Calculated properties

| Crystal | System | Functional | Remark | Result |
|---|---|---|---|---|
| Ru(0001) with 1 ML of H in fcc sites | Si atom (bonded to H and 2 Cl, and to 3 Ru of the surface) of intact adsorbed SiCl2, at a coverage of 0.99/nm² | RPBE ΔSCF on r2SCAN+rVV10 geometries | not checked against measurements; a bond of the surface opens | XPS chemical shift of Si 2p3/2 vs. Si bonded to 2 Cl in SiCl2(g) (adsorbate-free surface work function added) -3.35 eV |
| fluorinated wurtzite ZnO(10-10) (F coverage 11.9 nm⁻²) | Si atom (bonded to N and 3 C) of intact adsorbed SiMe3(NMe2), at a coverage of 0.75/nm² | r2SCAN ΔSCF on r2SCAN+rVV10 geometries | not checked against measurements; the surface is metastable, as it has a lower form; a bond of the surface opens | Si 2p3/2 CLS (reference: Si bonded to N and 3 C in SiMe3(NMe2) vapor) 1.45 eV; ΔBE_i(Si 2p3/2) vs. gas-phase SiMe3(NMe2), Si bonded to N and 3 C 2.31 eV; ΔE_FS(Si 2p3/2) relative to Si bonded to N and 3 C in gaseous (dimethylamino)trimethylsilane -0.86 eV |
| HfO2(-111) (monoclinic, hydroxylated, 2.3 terminal OH nm⁻² + 2.3 bridging OH nm⁻²) | Si atom (in C4H12NSi; bonded to 2 H and N, and to O of the surface) of the adsorbed product of the step O-H* + SiH2(NEt2)2 → O-SiH2(NEt2)* + HNEt2, at a coverage of 0.76/nm² | r2SCAN ΔSCF on r2SCAN+rVV10 geometries | not checked against measurements; the product may have lower forms | Si 2p3/2 core-level binding-energy shift relative to Si bonded to 2 H and 2 N in gaseous SiH2(NEt2)2 0.05 eV; initial-state part of the Si 2p3/2 shift (relative to Si bonded to 2 H and 2 N in gaseous SiH2(NEt2)2) 1.08 eV; final-state (screening) part of the Si 2p3/2 shift (relative to Si bonded to 2 H and 2 N in gaseous SiH2(NEt2)2) -1.03 eV |
| bare Cu(100) surface | Si atom (bonded to 3 C and Cl) of intact adsorbed SiMe3Cl, at a coverage of 0.99/nm² | r2SCAN ΔSCF on r2SCAN+rVV10 geometries | not checked against measurements; the hole is probably overscreened in this small cell | work-function-corrected Si 2p3/2 BE shift (adsorbate-free surface Φ added) relative to Si bonded to 3 C and Cl in gas-phase TMSCl -0.69 eV; final-state (screening) part of the Si 2p3/2 shift (relative to Si bonded to 3 C and Cl in gaseous SiMe3Cl, after adding the adsorbate-free surface's work function) -1.76 eV |
| (101) surface of α-cristobalite SiO2 with a single-silanol density of 4.9 nm⁻² | Si atom (in C3H9O4Si; bonded to H and 2 O, and to O of the surface) of the adsorbed product of the step O-SiHMe(OEt)* + O3 → O-SiH(OEt)(OOOMe)* (earlier: SiHMe(OEt)2 binds at O-H and loses OEt as EtOH), at a coverage of 0.61/nm² | PBEsol ΔSCF on r2SCAN+rVV10 geometries | not checked against measurements; the product may have lower forms | core-level Si 2p3/2 binding-energy shift (relative to Si bonded to H, 2 O and C in gaseous SiHMe(OEt)2) 0.95 eV |
| clean (100)-oriented TiN surface | Si atom (bonded to C and 3 Cl, and to N of the surface) of intact adsorbed SiMeCl3, at a coverage of 0.86/nm² | PBEsol ΔSCF on r2SCAN+rVV10 geometries | not checked against measurements; at best metastable, as a reacted form is lower | core-level Si 2p3/2 binding-energy shift (relative to Si bonded to C and 3 Cl in gaseous SiMeCl3, after adding the adsorbate-free surface's work function) -3.86 eV |
| half-monolayer (2×1) phase of O in triply coordinated sites on Mo(110) | Si atom (in C8H21N2Si; bonded to H and 2 N, and to O of the surface) of reacted SiH2(NEt2)2 (split into C8H21N2Si (on O) and H (on Mo)), at a coverage of 0.55/nm² | RPBE ΔSCF on r2SCAN+rVV10 geometries | not checked against measurements; other products may be lower | core-level Si 2p3/2 binding-energy shift (relative to Si bonded to 2 H and 2 N in gaseous SiH2(NEt2)2, after adding the adsorbate-free surface's work function) 0.11 eV |
| a-Si3N4 with 4.3 NH2/nm² and 4.3 NH/nm² | Si atom (in a molecule with no bond to the surface; bonded to N and 3 C; one of 2 alike) of intact adsorbed SiMe3(NHSiMe3), at a coverage of 0.86/nm² | HSE06 ΔSCF on r2SCAN+rVV10 geometries | not checked against measurements; one small patch, and a learned potential made the glass; the surface is metastable, as it has a lower form | core-level Si 2p3/2 binding-energy shift relative to Si bonded to N and 3 C in gaseous SiMe3(NHSiMe3) -1.50 eV |